Q: What does r²SCAN give for V2AlC MAX phase(11-20) surface (4.3 Å thick layer) (remark: doubtful: the average over energy may be far from the value at the Fermi level itself, and can even change the other way)?
A: The density of states within about 0.2 eV of the Fermi level is 0.461 states/eV per atom.

Task: estimate the GGA-PBEsol result for the (001) surface of MgFe2O3 [I4/mmm] (19.3 Å film).
Answer: density of states within about 0.2 eV of the Fermi level 0.449 states/eV per atom, spin polarisation near the Fermi level -90.54 % and largest spin moment on one atom 3.364 μB

Q: What does DFT-LDA give for a sheet of trigonal TiS2 [P-3m1, No. 164] (number of layers: 1) (remark: doubtful)?
A: The density of states within about 0.2 eV of the Fermi level is 0.174 states/eV per atom.

Q: What does GGA-PBEsol give for orthorhombic FeNiSi2(010) surface [Pmn2_1, No. 31] (5.3 Å thick layer) (remark: doubtful)?
A: The density of states within about 0.2 eV of the Fermi level is 1.368 states/eV per atom.

Q: What does PBE+D4 give for the (001) surface of aurostibite (AuSb2) (10.0 Å thick layer)?
A: The density of states within about 0.2 eV of the Fermi level is 0.364 states/eV per atom.

Q: What does r2SCAN+D4 give for trigonal Ag2In3 [P-3m1, No. 164]?
A: The density of states within about 0.2 eV of the Fermi level is 0.377 states/eV per atom.

Q: What does PBE+D3(BJ) give for hcp Mg(0001) surface [P6_3/mmc, No. 194] (15.5 Å thick layer)?
A: The density of states within about 0.2 eV of the Fermi level is 0.420 states/eV per atom.

Q: What does GGA-PBEsol give for C49 TiSi2(001) surface (5.3 Å thick layer)?
A: The density of states within about 0.2 eV of the Fermi level is 0.509 states/eV per atom.